Calculated properties

* wurtzite GaN, Fe-F pair (Fe$_\text{Ga}$–F$_\text{N}$), charge +1, spin 2, about Cs symmetry, nucleus: Ga with 4 N at 1.94 to 1.95 Å, 3.01 Å from the atom with the most spin, mean of 2 alike: DD-PBE0 on HSE06 geometries nuclear quadrupole coupling constant (NQCC) of gallium-69 -2.70 MHz, net unpaired spin inside the atomic Voronoi polyhedron 0.008 electrons
* clean ($\bar{1}$11) face of ZrO$_{2}$ in the monoclinic phase, surface O atom (bonded to 3 Zr, and to Ti of the adsorbate; 1.1 Å below the adsorbate-free surface's top heavy atom) beside reacted Ti(OiPr)4 (split into C9H21O3Ti (on O and Zr) and C3H7O (on Zr)), θ = 0.56 nm⁻²: r²SCAN on r²SCAN+rVV10 geometries (remark: other products may be lower) O Bader charge (ground state) -1.33 e, QTAIM charge of O in the presence of the core hole, including the hole's charge -0.83 e
* F-terminated amorphous HfO$_{2}$ (6.7 F nm⁻²), surface Hf atom (bonded to 3 F and 3 O, and to Cl of the adsorbate; 2.6 Å below the adsorbate-free surface's top heavy atom) beside intact adsorbed TiCl4, θ = 0.84 nm⁻²: r²SCAN ΔSCF on r²SCAN+rVV10 geometries (remark: its lab check passed, but had no case like this; one small patch, and a learned potential made the glass; the surface is metastable, as it has a lower form; a bond of the surface opens; less sure for a transition metal in a compound) Hf 4f7/2 chemical shift referenced to the substrate's own Hf 4f7/2 line 0.36 eV, Hf 4f7/2 initial-state shift vs. the substrate line 0.10 eV, final-state (screening) contribution to the Hf 4f7/2 binding energy shift from the substrate line 0.26 eV
* zircon-type ZrSiO$_{4}$, H-vacancy pair (H$_\text{i}$–Vac$_\text{O}$), charge +1, atom: Si with 1 H at 1.52 Å and 3 O at 1.61 Å, 1.5 Å from the defect: r2SCAN meta-GGA (remark: the H fills the vacancy) net Bader charge on Si in the ground state 3.08 e, Bader charge difference Δq of Si (defective minus pristine crystal) -0.11 e
* bare wurtzite ZnO(10-10), ordered monolayer of the carboxylic acid C5H10O2 (R-COOH → RCOO* + H*, R = butyl, H* on a surface anion), 2.98 molecules per nm², 1 per cell: r²SCAN+rVV10 on rev-vdW-DF2 geometries (remark: this kind of calculation missed its lab check; such changes were mostly too negative) ΔWF upon coating (vacuum-level offset, band bending not included) -0.77 eV
* W replacing Ru at the coincidence heterointerface of RuAl(110) and the Si-terminated (111) face of 3C-SiC, interfacial solute density of one atom per 1.64 nm², 13:20 surface cells in coincidence at 16.1°, SiC side strained by 0.8% and -1.3%: RPBE (remark: not checked against measurements; an idealized interface, with no sites tried inside the SiC) segregation energy at the most stable site, relative to a substitutional site in bulk RuAl (negative = favorable segregation) -0.22 eV
* O vacancy near the interface of nitrided SiO2 on 4H-SiC(11-20), a-SiO$_{2}$ side, 2.0 Å from interface 1, site with 2 Si nearest neighbors: HISS (remark: one site in one model; one charge is only metastable; the same calculation in HSE06 missed its lab check) defect level (+1/0) above E$_{V}$ of 4H-SiC -0.54 eV
* diamond cubic Si [Fd-3m], Zn on Si's site next to interstitial Ni, in its lowest form at each charge: HSE06 hybrid DFT (remark: the spin is unsure) thermodynamic transition level ε(0/-1) relative to the valence band maximum at a hydrostatic volumetric strain of -1.5% 0.666 eV, thermodynamic transition level ε(0/-1) relative to the valence band maximum at a hydrostatic volumetric strain of +1.5% 0.618 eV, ε(0/-1) − E$_{VBM}$ at -2% (001) biaxial strain, lowest-energy orientation 0.546 eV, ε(0/-1) − E$_{VBM}$ at +2% (001) biaxial strain, lowest-energy orientation 0.419 eV, thermodynamic transition level (0/-1) relative to the valence band maximum, uniaxial stress along [110] giving -1% strain, energetically preferred orientation 0.566 eV, thermodynamic transition level (0/-1) relative to the valence band maximum, uniaxial stress along [110] giving +1% strain, energetically preferred orientation 0.603 eV
* amorphous GaZnO_x (Ga/Zn = 1/5), O atom (bonded to 2 Ga and 1 Zn; 3.31 Å from the defect) at an O vacancy with one H 2.5 Å away (charge -1; as H on metal; the missing O was bonded to 1 Ga and 3 Zn; the metals nearest to the vacant site are Ga at 1.6 Å, Zn at 1.6 Å, Zn at 1.7 Å, Zn at 2.5 Å and Ga at 3.2 Å): HSE06 on r²SCAN geometries (remark: such values missed their lab check; a learned potential made the glass; metals trap two of the electrons, and in HSE06 such forms are almost never as stable as charge +1) ¹⁷O quadrupolar coupling constant C_Q 5.33 MHz
* β-Si$_{3}$N$_{4}$ (0001) facet functionalized with NH$_{2}$ at 6.0/nm² and NH at 6.0/nm², C atom (in a molecule with no bond to the surface; bonded to 2 H, O and C; one of 3 alike) of intact adsorbed (3-aminopropyl)triethoxysilane, θ = 0.67 nm⁻²: HSE06 ΔSCF on r²SCAN+rVV10 geometries (remark: not checked against measurements) core-level C 1s binding-energy shift (relative to C bonded to 2 H, O and C in gaseous APTES) -0.78 eV
* w-AlN, Fe replacing Al (Fe$_\text{Al}$), charge 0, spin 5/2, about C3v symmetry, nucleus: N with 3 Al at 1.88 Å and 1 Fe at 1.97 Å, 1.97 Å from the atom with the most spin: r²SCAN on HSE06 geometries (remark: in a test radical the isotropic part was over 25% off the all-electron value) isotropic ¹⁴N hfcc 5.23 MHz, dipolar hyperfine coupling T of ¹⁴N (A∥ = A$_{iso}$ + 2T) 0.97 MHz
* (101)-oriented alpha-cristobalite SiO$_{2}$ with a silanol number of 4.9 OH/nm2 (all single silanols), reaction O-Ta(NtBu)(NEtMe)2* + H2O → O-Ta(NtBu)(NEtMe)(OH)* + HNEtMe (co-reactant's ligand exchange; following O-H* + Ta(NtBu)(NEtMe)3 → O-Ta(NtBu)(NEtMe)2* + HNEtMe; the grafted Ta is bonded to one O of the surface), cell area 1.63 nm²: r²SCAN+rVV10 (remark: the reference surface relaxed to a lower form) lower bound on the magnitude of the unstable-mode frequency at the transition state 273 cm⁻¹
* transfer of a CH$_{3}$CH(CH$_{2}$)CH$_{3}$ ligand from adsorbed Al(CH$_{3}$CH(CH$_{2}$)CH$_{3}$)2(Cp) to the Al-terminated NiAl(100) surface, leaving Al(CH$_{3}$CH(CH$_{2}$)CH$_{3}$)(Cp)*: r²SCAN+rVV10//rev-vdW-DF2 (remark: this method puts whole depositions too far uphill; a bond is so stretched that an adsorbate may be little more than its pieces; an adsorbate's ring lies on the surface, and has nearly left its metal) ΔE$_{r}$ (each adsorbed species calculated separately) -0.44 eV
* Fe [Im$\bar{3}$m], fully relaxed (112)[11$\bar{1}$] shear deformation: GGA-PBEsol (remark: past the first instability in PBEsol) cell magnetic moment M$_{tot}$ (1 atoms, 24.5% shear strain) 2.2 μ_B, cell magnetic moment M$_{tot}$ (1 atoms, 28% shear strain) 2.2 μ_B, cell magnetic moment M$_{tot}$ (1 atoms, 31.5% shear strain) 2.2 μ_B, cell magnetic moment M$_{tot}$ (1 atoms, 35% shear strain) 2.18 μ_B, cell magnetic moment M$_{tot}$ (1 atoms, 38.5% shear strain) 2.13 μ_B
* NbSi2 [P6222], Zn migration by the vacancy mechanism, on Si's site, paired with a vacancy of Si: PBEsol on r²SCAN geometries (remark: not checked against measurements; activation energies built on it missed their lab check) activation energy for migration in the [001] direction 0.81 eV, upper bound on the migration barrier for three-dimensional diffusion 0.87 eV, peak energy of the highest impurity–vacancy exchange step, measured from the most strongly bound impurity–vacancy pair 0.81 eV
* aqueous species Cd(C$_{2}$H$_{3}$N$_{3}$)$_{2}$(H$_{2}$O)$_{4}$²⁺, octahedral, singlet, ligand bound by 2 ring N, protonated at ring N ×2; ligand, in any protonation state: 1,2,4-triazole: ωB97M-V/SMD//B3LYP-D4 with 12 explicit outer waters Σq_IAO(outer H2O) 0.37 e
* Si–N bond cleavage in the silicon nitride cluster model Si(NHSiH$_{3}$)(NH$_{2}$)$_{2}$-NH$_{2}$ by F⁻ with NH$_{4}$⁺ in aqueous solution, microsolvated by 3 additional H2O, c(preassociated etchant) = 1 mol/L, associative path: r²SCAN-D4/SMD//B3LYP-D4 (remark: this method missed its lab check; ωB97M-V's Si-N barriers are far below those from measured etch rates) largest free energy barrier at 25 °C measured from the reactants or any preceding minimum 36.3 kJ/mol, log10 of the pseudo-first-order Eyring rate constant per bond in s⁻¹ at 25 °C and 1 mol/L preassociated etchant 6.4
* parallel bilayer of GaSe-type InTe in AbbA BccB stacking, bottom-up stacking notation, uppercase anions: DFT-LDA (remark: not checked against measurements) valence-band maximum (VBM) vs. vacuum above the slab -5.188 eV, conduction-band minimum (CBM) measured from the upper-surface vacuum level -4.231 eV
* 8-formula-unit SrTiO$_{3}$ perovskite supercell with 1 Pb substituted for Sr, stress-free, space group R3: HSE06 on r²SCAN+rVV10 geometries (remark: not checked against measurements) calculated band gap E$_{g}$ 3.59 eV
* CuAu-I ordered In$_{0.5}$Ga$_{0.5}$As, Ag replacing Ga (Ag$_\text{Ga}$), total magnetic moment 0 μB for q = 0 and 1 μB for q = -1: HSE06 hybrid DFT (remark: the spin is unsure; such values missed their lab check) emission FWHM at 0 K for electron capture in charge state 0 0.07 eV
* HfZrO4 [P21], K on Hf's site, an ordered alloy, in the growth that favours it most, with chemical potentials relative to the elements of -2.19 eV for K and -9.21 eV for Hf: r²SCAN with HSE06 band edges (remark: not checked against measurements) defect formation energy at mid-gap 1.37 eV
* non-crystalline InGaZnO$_{4}$ formed by cooling at 270 kelvin per picosecond, O atom (bonded to 3 In and 1 Ga; 3.32 Å from the defect) at an O vacancy (charge +2; the missing O was bonded to 1 In, 1 Ga and 1 Zn; nearest metals Zn at 1.9 Å, In at 2.2 Å, Zn at 2.5 Å, Ga at 3.1 Å and Zn at 3.4 Å): r2SCAN meta-GGA (remark: not checked against measurements; a learned potential made the glass; includes a lasting rearrangement of the glass; without the cell's charged background, about 0.2 eV higher per unit of positive charge; with the core hole its sign may differ) initial-state ΔBE(O 1s) vs. the O mean in the defect-free film -0.05 eV, defect-induced initial-state shift in the O 1s binding energy of the same atom 0.25 eV
* NH$_{3}$-mediated aqueous Si–N bond hydrolysis in the Si(OSiH$_{3}$)$_{3}$-NHSiH$_{3}$ cluster model of SiO_xN_y, extra explicit waters: 3, etchant: 1 M, mechanism: associative: LC-ωPBE-D3(BJ)/SMD//B3LYP-D4 (remark: this method missed its lab check) ΔG$_{RC}$ relative to isolated reactants (T = 25 °C) 32.5 kJ/mol, free energy of the Si–O bond-forming transition state TS1 relative to the isolated reactants at 25 °C 54.3 kJ/mol, Gibbs free energy of the first intermediate (adduct) relative to the separated reactants at 25 °C 49.4 kJ/mol, relative Gibbs energy of the adduct INT2 (25 °C, separated reactants as zero) 29.1 kJ/mol, ΔG‡ for H transfer via TS3 measured from the separated reactants at 25 °C 54.9 kJ/mol, free energy of adduct intermediate IM3 with respect to the isolated reactants at 25 °C 26.5 kJ/mol
* otherwise clean AlAs(110), reaction In(CH3)2* → InCH3* + CH3(g) (desorption of a radical) at a surface As atom, 1.36 nm² cell: r²SCAN+rVV10 (remark: not checked against measurements) energy of desorption 2.13 eV
* aqueous conversion of [Sc(C3H3O4)(H2O)5]²⁺ (pentagonal bipyramidal, singlet, ligand bound by 2 carboxyl O, protonated at carboxyl O) to [Sc(C3H3O4)(H2O)7]²⁺ (dodecahedral, singlet, ligand bound by 1 carboxyl O, protonated at carboxyl O), balanced by liquid water; ligand, in any protonation state: malonate: ωB97M-V/SMD//B3LYP-D4 with 12 explicit outer waters and a learned potential's vibrations (remark: not checked against measurements; unsure by about 10 kJ/mol) standard free energy change ΔG° at 25 °C 9.0 kJ/mol
* CoSi$_{2}$(111) with Si–Co–Si trilayer termination and 3.6 I atoms nm⁻² adsorbed on the initially clean surface, removal of one surface atom as CoI3(g), 1.10 nm² supercell: r²SCAN+rVV10 (remark: not checked against measurements; an upper bound) removal energy at the easiest site found, with any ligands taken from the surface 5.99 eV
* gas-phase ligand exchange WH2Cp2 + Al(N(CH3)2)3 → WH(N(CH3)2)Cp2 + AlH(N(CH3)2)2: ωB97X-D3(BJ) entropy of reaction at 298 K and 1 bar 15.6 J/(mol K), zero-point energy correction to the reaction enthalpy -3.7 kJ/mol
* Y/W co-doped tetragonal Hf$_{0.5}$Zr$_{0.5}$O$_{2}$ (P42/nmc) with 12.5% Y and 6.25% W on the cation sites, zero stress, one Hf$_{13}$Zr$_{13}$Y$_{4}$W$_{2}$O$_{64}$ special quasirandom structure (SQS): HSE06 on r²SCAN+rVV10 geometries (remark: not checked against measurements; the tetragonal cell is distorted, and is tetragonal only on average) calculated band gap E$_{g}$ (counting any defect levels) 4.44 eV
* Ag [Fm$\bar{3}$m], Ti_Ag at the unstable stacking fault along the 1/6[11$\bar{2}$] slip path on (111): PBEsol on r²SCAN geometries (remark: not checked against measurements; this method finds another magnetic state) E$_{seg}$ at the site nearest the fault plane, negative for binding 0.048 eV, minimum segregation energy among sites near the fault, negative if attractive 0.008 eV
* gaseous CF2C(OH)CHC(CF3)OH: PBE0-D3(BJ) C-H bond length 1.08 angstrom, minimum C-F distance 1.310 angstrom, upper end of the C-F bond length range 1.34 angstrom
* hydroxylated (0001) surface of α-Al$_{2}$O$_{3}$ at a bridging OH coverage of 15.3 nm⁻², band of the O-H stretch of hydrogen-bonded OH bonded to two Al (the higher in wavenumber of 2 such; one mode per cell) at the reacting site before the step O-SiMe3* + ZnEt2 → O-ZnEt* + SiMe3Et (earlier: SiMe3(NMe2) binds at O-H and loses NMe2 as HNMe2), 1.4 nm² surface cell: rev-vdW-DF2 mean internuclear distance r of the bonds taking part in the stretch 0.967 angstrom
* orthorhombic Hf0.5Zr0.5O2(100) on amorphous SiO2, Zr atom (bonded to 2 H at 1.89 to 1.91 Å and 6 O at 2.06 to 2.42 Å; bonded to the added H; 1.5 Å into the orthorhombic Hf0.5Zr0.5O2 from the interface) at an O vacancy with added 2 H (charge 0; 0.9 Å into the orthorhombic Hf0.5Zr0.5O2 from the interface) in a stack: HSE06 ΔSCF (remark: atoms' shifts narrowly missed their lab check; one small model of the interface; the alloy is an ordered stand-in) XPS binding-energy shift of Zr 3d from the same atom's defect-free value -0.20 eV